DFT results

gas-phase ion-pair formation e⁻ + RuCpH(CO)2 → RuCp(CO)2⁺ + H⁻ + e⁻ by B2GP-PLYP-D3(BJ)//ωB97X-D3(BJ) (remark: not checked against measurements) -> thermochemical threshold at 0 K 9.57 eV
cubic ZrN [#225], Ti(i) center by RPBE on r2SCAN geometries (remark: not checked against measurements) -> Ti defect formation energy (reference: elemental bulk Ti) 8.00 eV
wurtzite GaN with 16.7% Ca and 16.7% Si on the cation sublattice, cell and ions relaxed to zero stress, single Ga32Ca8Si8N48 SQS cell by r2SCAN+rVV10 (remark: not checked against measurements) -> lattice constant a 3.233 Å, lattice constant c 5.205 Å
H_i point defect near the interface of a-Hf0.5Zr0.5O2 on a-SiO2, depth of 0.1 Å in amorphous Hf0.5Zr0.5O2 from interface 1, 1 O neighbor(s) in charge state +1, 1 Hf neighbor(s) in charge state -1 by DFT-r2SCAN (remark: one site in one model; includes a wider rearrangement of the stack; not converged with the cell's size; its depth differs with its charge; the same calculation in HSE06 missed its lab check) -> U_eff (q = 0) -3.45 eV
α-cristobalite SiO2(101) with 4.9 F per nm², etch step (*O)2SiF2 + HF(g) → (*O)SiF3 + *OH (HF breaking the Si-O back bond; once the site has reacted with 1 HF), 1.63 nm² cell by rev-vdW-DF2//r2SCAN+rVV10 (remark: r2SCAN+rVV10 missed its lab check on barriers) -> E(TS) − E(adsorbed reactants) 1.01 eV, saddle-point energy relative to the separated-reactant asymptote 0.82 eV, reverse barrier 1.00 eV, overall activation energy (maximum energy increase from any state to any subsequent state) 1.01 eV
the gas-phase dissociation HCOOMe⁺ → CH3OCO + H⁺, parent molecule: methyl formate by ωB97M-V//ωB97X-D3(BJ) (remark: not checked against measurements) -> dissociation energy (T = 0 K) 7.02 eV
amorphous Si2N2O, one Ar atom, at one cell's lowest site, centred 2.53 Å from the nearest atom of the undisturbed glass, closest contact Ar to O 2.70 Å by r2SCAN on r2SCAN+rVV10 geometries (remark: not checked against measurements; a learned potential made the glass) -> ΔE_sol (free gas → dissolved state, negative if exothermic) 0.80 eV
an As dangling bond (backed by two Ga and one Al) near the interface of Al2O3 on As-terminated GaAs(001), 1.0 Å into the GaAs from interface 2, the lower As-terminated (001) face of GaAs against Al2O3, total charge 0, reaction: As• + H2O → As-OH + H by LC-ωPBE (remark: one path at one site in one model; the released atom ends up bonded, not free; an end point may not be fully relaxed; the end is hardly a minimum; the path dips below its start; the reactants have a lower arrangement; the products have a lower arrangement; not checked against measurements) -> ΔE = E_final − E_initial 0.97 eV
cleavage of the Ge–O bond by aqueous OH⁻ in the Ge(OH)F2-OGe(OH)3 cluster model of GeO2, associative attack at 1 molar etchant, with 3 more water molecules included explicitly by LC-ωPBE-D3(BJ)/SMD//B3LYP-D4 (remark: this method missed its lab check) -> Gibbs free energy of the fifth transition state (2 H transfers) relative to the separated reactants at 25 °C -40.1 kJ/mol, ΔG for forming the fifth intermediate, an adduct, from the separate reactants at 25 °C -59.0 kJ/mol, ΔG(isolated reactants → TS6) at 25 °C with the Ge-O bond breaking in TS6 -55.5 kJ/mol, Gibbs energy ΔG of the post-reactive complex relative to the reactants at infinite separation (25 °C) -91.1 kJ/mol
gas-phase dissociative electron attachment e⁻ + Ni(iPr-amd) → Ni + iPr-amd⁻, iPr-amd: N,N'-diisopropylacetamidinato by PBE0-D3(BJ)//ωB97X-D3(BJ) (remark: not checked against measurements) -> thermochemical threshold at 0 K 1.34 eV
CH3CCH(ads) → CH3CC(ads) + H(ads) on Si-terminated RhSi(011) (MnP type, axes b < a < c) by harmonic transition-state theory on rev-vdW-DF2 (remark: this method missed its lab check on barriers) -> log10(k_f/s⁻¹) at 200 °C 2.0, log10(k_f/s⁻¹) at 300 °C 4.0, log10(k_f/s⁻¹) at 400 °C 5.4, log10 of the reverse rate constant in s⁻¹ at 300 °C, per site at unit coverages 8.2, log10 of the reaction probability per gas-surface collision at 300 °C 0.0
acid dissociation [Pb(OH)2(H2O)2] ⇌ [Pb(OH)3]⁻ + H2O + H⁺ in aqueous solution by LC-ωPBE-D3(BJ)/SMD//B3LYP-D4 with no outer waters and a literature proton hydration energy (remark: the same calculation in ωB97M-V/SMD missed its lab check; the method's mean absolute error on like measurements is 4.1 log units) -> dissociation constant (pKa, 25 °C) 13.5